Computed values

GaN, Fe–S defect pair (FeGa–SN), charge +1, spin 5/2, about C3v symmetry, nucleus: S with 3 Ga at 2.26 Å and 1 Fe at 2.29 Å, part of the defect, 2.29 Å from the atom with the most spin by HSE → ³³S NQCC 0.90 MHz, EFG asymmetry parameter η 0.00, Voronoi spin population of the atom 0.122 electrons, net s-electron spin within the atom's projector augmented-wave sphere 0.012 electrons, p-orbital spin population in the atom's PAW sphere 0.069 electrons, d-orbital spin population in the atom's PAW sphere 0.004 electrons